Simulation summary

[r2SCAN with spin-orbit coupling] WCaON2 (space group P2_1): VBM spin splitting (r2SCAN) = 8 meV, r2SCAN spin splitting at the conduction band minimum = 6 meV, CBM k-linear spin-splitting strength (r2SCAN+SOC) = 0.18 eV Å, Rashba contribution to the spin texture at the conduction band edge (r2SCAN) = 5 %, uniaxial spin fraction at the CB edge (r2SCAN) = 75 %
[r2SCAN with spin-orbit coupling] HgCsSb (space group I4/mmm): VBM spin splitting (r2SCAN) = 0.000 meV, VBM k-linear spin-splitting strength (r2SCAN+SOC) = 0.00 eV Å, Rashba-like share of the spin pattern at the top of the valence band (r2SCAN meta-GGA) = 0.00 %, r2SCAN spin splitting at the conduction band minimum = 0.000 meV, CBM k-linear spin-splitting strength (r2SCAN+SOC) = 0.00 eV Å
[r2SCAN with spin-orbit coupling] Pb2BiAsF4 (space group P3m1): VBM spin splitting (r2SCAN) = 46 meV, VBM k-linear spin-splitting strength (r2SCAN+SOC) = 0.71 eV Å, Rashba-like share of the spin pattern at the top of the valence band (r2SCAN meta-GGA) = 100 %, r²SCAN VB-edge uniaxial spin fraction = 50 %, overall single-axis fraction of the VBM spin texture (r2SCAN) = 50 %
[r2SCAN with spin-orbit coupling] HgCd2BeTe4 (space group P-4m2): VBM spin splitting (r2SCAN) = 0.000 meV, VBM k-linear spin-splitting strength (r2SCAN+SOC) = 0.09 eV Å, Rashba-like share of the spin pattern at the top of the valence band (r2SCAN meta-GGA) = 0.00 %, r2SCAN spin splitting at the conduction band minimum = 0.000 meV, CBM k-linear spin-splitting strength (r2SCAN+SOC) = 0.23 eV Å